Computed values

## gaseous Rh(EtCp), name: (ethylcyclopentadienyl)rhodium
B2GP-PLYP-D3(BJ)//ωB97X-D3(BJ) results
remark: the singlet is spin-contaminated, so the true gap is probably about twice this
singlet energy relative to the triplet (without ZPE): 0.25 eV

## gaseous Ti(OtBu)2, name: bis(tert-butoxo)titanium
B2GP-PLYP-D3(BJ)//ωB97X-D3(BJ) results
remark: the singlet is spin-contaminated, so the true gap is probably about twice this
singlet energy relative to the triplet (without ZPE): 0.38 eV

## gaseous IrHCl⁻, triplet, anion of: chlorohydridoiridium
B2GP-PLYP-D3(BJ)//ωB97X-D3(BJ) results
remark: the singlet is spin-contaminated, so the true gap is probably about twice this
singlet energy relative to the triplet (without ZPE): 0.43 eV

## gaseous Mo(NtBu)F⁻, triplet, anion of: (tert-butylimido)fluoromolybdenum
PBE0-D3(BJ)//ωB97X-D3(BJ) results
remark: the singlet is spin-contaminated, so the true gap is probably about twice this
singlet energy relative to the triplet (without ZPE): 0.30 eV

## gaseous VOBr2⁻, triplet, anion of: dibromooxovanadium
B2GP-PLYP-D3(BJ)//ωB97X-D3(BJ) results
remark: the singlet is spin-contaminated, so the true gap is probably about twice this
singlet energy relative to the triplet (without ZPE): 0.35 eV

## gaseous OsH2, name: osmium dihydride
PBE0-D3(BJ)//ωB97X-D3(BJ) results
remark: the singlet is spin-contaminated, so the true gap is probably about twice this
singlet energy relative to the triplet (without ZPE): 0.36 eV

## gaseous P(CF3), name: (trifluoromethyl)phosphorus
ωB97M-V//ωB97X-D3(BJ) results
remark: the singlet is spin-contaminated, so the true gap is probably about twice this
singlet energy relative to the triplet (without ZPE): 0.41 eV

## gaseous Te(vinyl)⁺, triplet, cation of: vinyltellurium
r2SCAN-D4//ωB97X-D3(BJ) results
remark: the singlet is spin-contaminated, so the true gap is probably about twice this
singlet energy relative to the triplet (without ZPE): 0.27 eV

## gaseous PtS, name: platinum monosulfide
PBE0-D3(BJ)//ωB97X-D3(BJ) results
remark: the singlet is spin-contaminated, so the true gap is probably about twice this
singlet energy relative to the triplet (without ZPE): 0.24 eV

## gaseous IrF6⁺, triplet, cation of: iridium hexafluoride
ωB97M-V//ωB97X-D3(BJ) results
remark: the singlet is spin-contaminated, so the true gap is probably about twice this
singlet energy relative to the triplet (without ZPE): 0.25 eV

## gaseous Ti(NH2)⁻, triplet, anion of: amidotitanium
PBE0-D3(BJ)//ωB97X-D3(BJ) results
remark: the singlet is spin-contaminated, so the true gap is probably about twice this
singlet energy relative to the triplet (without ZPE): 0.43 eV

## gaseous WCl5(PMe3)⁻, triplet, anion of: pentachloro(trimethylphosphine)tungsten
PBE0-D3(BJ)//ωB97X-D3(BJ) results
remark: the singlet is spin-contaminated, so the true gap is probably about twice this
singlet energy relative to the triplet (without ZPE): 0.31 eV

## gaseous RhI4⁺, triplet, rearranged, cation of: rhodium tetraiodide
ωB97M-V//ωB97X-D3(BJ) results
remark: the singlet is spin-contaminated, so the true gap is probably about twice this; a ground state's spin is unsure
singlet energy relative to the triplet (without ZPE): 0.04 eV

## gaseous CoF(CO)3, name: tricarbonylfluorocobalt
B2GP-PLYP-D3(BJ)//ωB97X-D3(BJ) results
remark: a ground state's spin is unsure; spin-contaminated
singlet energy relative to the triplet (without ZPE): -0.28 eV

## gaseous ZrI2, name: zirconium diiodide
ωB97M-V//ωB97X-D3(BJ) results
remark: the singlet is spin-contaminated, so the true gap is probably about twice this
singlet energy relative to the triplet (without ZPE): 0.08 eV

## gaseous TaF(NH2)⁺, triplet, cation of: amidofluorotantalum
PBE0-D3(BJ)//ωB97X-D3(BJ) results
remark: the singlet is spin-contaminated, so the true gap is probably about twice this; a ground state's spin is unsure
singlet energy relative to the triplet (without ZPE): 0.15 eV

## gaseous HfH⁻, triplet, anion of: hafnium monohydride
B2GP-PLYP-D3(BJ)//ωB97X-D3(BJ) results
remark: the singlet is spin-contaminated, so the true gap is probably about twice this
singlet energy relative to the triplet (without ZPE): 0.11 eV

## gaseous ZrHCl, name: chlorohydridozirconium
PBE0-D3(BJ)//ωB97X-D3(BJ) results
remark: the singlet is spin-contaminated, so the true gap is probably about twice this
singlet energy relative to the triplet (without ZPE): 0.16 eV

## gaseous CrO2, name: chromium dioxide
PBE0-D3(BJ)//ωB97X-D3(BJ) results
remark: the singlet is spin-contaminated, so the true gap is probably about twice this
singlet energy relative to the triplet (without ZPE): 0.38 eV

## gaseous Si(NiPr2)⁻, triplet, anion of: (diisopropylamido)silicon
PBE0-D3(BJ)//ωB97X-D3(BJ) results
remark: the singlet is spin-contaminated, so the true gap may differ much; a ground state's spin is unsure; more diffuse functions might bind the anion more
singlet energy relative to the triplet (without ZPE): 0.06 eV

## gaseous ClO⁺, triplet, cation of: chlorine monoxide
ωB97M-V//ωB97X-D3(BJ) results
remark: the singlet is spin-contaminated, so the true gap is probably about twice this
singlet energy relative to the triplet (without ZPE): 0.47 eV

## gaseous VO(NH2), name: amidooxovanadium
B2GP-PLYP-D3(BJ)//ωB97X-D3(BJ) results
remark: the singlet is spin-contaminated, so the true gap is probably about twice this
singlet energy relative to the triplet (without ZPE): 0.32 eV

## gaseous TiOI⁻, triplet, anion of: iodooxotitanium
B2GP-PLYP-D3(BJ)//ωB97X-D3(BJ) results
remark: the singlet is spin-contaminated, so the true gap is probably about twice this
singlet energy relative to the triplet (without ZPE): 0.18 eV

## gaseous RhF5, name: rhodium pentafluoride
r2SCAN-D4//ωB97X-D3(BJ) results
remark: the singlet is spin-contaminated, so the true gap is probably about twice this
singlet energy relative to the triplet (without ZPE): 0.23 eV